crystal, space group, case, method, remark, result
FeCr2Te4, C2/m, -, PBEsol+DMFT, -, maximum dynamically screened moment of a d shell in the paramagnetic state 3.227 Bohr magnetons; maximum equal-time d-shell moment 3.484 Bohr magnetons
InGa2AlAs4, Amm2, "point defect Be_Al, 1 of 4 replaced", HSE06 hybrid DFT, doubtful: it includes the strain energy of another functional's geometry, substitution energy E_sub 1.51 eV
La8P3NTe4, R-3m, "neutral point defect V_La (next to 3 P and 3 Te), 32-atom cell, chemical potentials of the pure elements", HSE06 hybrid DFT, doubtful: it includes the strain energy of another functional's geometry, defect formation enthalpy ΔH_f 3.92 eV
Ca2VO4, Pbam, -, TASK, -, largest atomic spin magnetic moment 1.123 Bohr magnetons
CsK2Cl3(010) surface, Immm, slab thickness = 13.1 Å, DFT (PBEsol), -, conduction band minimum below the vacuum level 1.15 eV
SnGe4Si, Cm, "(010) surface, 6.1 Å film, hydrogen-capped", GAM, -, conduction band minimum below the vacuum level 3.15 eV
LaIrZn(010) surface, Pnma, slab thickness = 8.3 Å, optB88-vdW, doubtful: it includes the strain energy of another functional's geometry, surface energy per unit area 1.33 J m-2
TiHf2S6, P-31m, -, rev-vdW-DF2, -, theoretical minimum direct band gap 0.984 eV
BaCuGa2(001) surface, Cmcm, slab thickness = 10.6 Å, HSE06 hybrid DFT, -, electron work function 2.94 eV
ScZrTaO6, P42nm, -, SevenNet-l3i5 (machine-learned potential), -, lowest optical-branch frequency at the BZ center (negative for an imaginary mode) 64.73 cm⁻¹
Sb4P2TeS3, Cm, -, r2SCAN+D3(BJ), doubtful: the gap is so narrow that the bands may be inverted, conduction-band effective mass 0.13 mₑ
Sn3GeSe4, Pm, -, r2SCAN+rVV10, -, cell length a 4.590 Å; b-axis length 4.036 Å; unit-cell edge length c 11.35 Å